Simulation summary

| Crystal | Space group | Method | Enthalpy of formation [eV per atom] |
|---|---|---|---|
| tetragonal Hf$_{2}$Pt | I4/mmm | DFT (r2SCAN) | -0.80 |